Computed values

crystal, symmetry, case, functional, remark, EA [eV], expt.
GaTe, -, "neutral tellurium-on-gallium antisite (Te_{Ga}) (site 3 of 3) in a sheet, 36-atom host supercell", PBE+D3, doubtful, 4.31, -
Hf₄S₅Se₃, Cm, "two-dimensional crystal, 2 monolayers", rev-vdW-DF2, -, 5.30, -
alpha-PbO2-type SnO₂, -, "(001) facet, 10.5 Å thick film", LDA, -, 7.04, SnO2 (P42/mnm): electron affinity = 4.8 eV
Sr₂KAsI₂, P6̄m2, "(112̄0) facet, 4.5 Å thick film", HSE06@PBE, -, 2.10, -